Simulation summary

Task: estimate the B1WC result for In<sub>3</sub>P<sub>2</sub>Sb (space group I-4m2).
Answer: computed band gap 0.57 eV

Task: estimate the HISS result for a two-dimensional (2D) nanosheet of Pd<sub>2</sub>GeO<sub>6</sub>.
Answer: computed widest gap near the Fermi level 4.209 eV and computed gap between filled and empty levels 4.209 eV

Task: estimate the mBEEF result for a tin substitutional on indium in lithium cadmium indium telluride LiCd<sub>2</sub>InTe<sub>4</sub> (space group I-42m) (1/4 substitution) (remark: doubtful: the moment doesn't fit the electron count, so bands are partly filled on this k-mesh).
Answer: net spin moment of the cell 0.500 μB and largest spin moment on one atom 0.088 μB

Q: What does PBEsol give for ScSi<sub>2</sub>TaO<sub>8</sub> (space group I-4m2)?
A: The elastic constant C33 is 492.3 GPa, the elastic constant C44 is 110.9 GPa, the Poisson's ratio (Hill average) is 0.294, the longitudinal speed of sound in a polycrystal is 8.343 km/s, the transverse speed of sound in a polycrystal is 4.506 km/s and the elastic Debye temperature is 686.4 K.